Formula; Symmetry; Case; Theory; Remark; γ_surf [J m⁻²]
Y2CoZn; P4/mmm, tetragonal; (110) surface plane, slab thickness = 4.8 Å; r2SCAN; doubtful: it includes the strain energy of another functional's geometry; 1.21
MnRh5In4; P4/mmm, tetragonal; (110) surface plane, slab thickness = 4.5 Å; PET-OMat-S (machine-learned potential); -; 1.21
Nb5VW4; P4/mmm, tetragonal; (110) surface plane, slab thickness = 9.0 Å; SevenNet-0 (machine-learned potential); -; 2.94
Ag3Cu7; P4/mmm, tetragonal; (101) surface plane, slab thickness = 11.2 Å; HSE06; doubtful: it includes the strain energy of another functional's geometry; 1.16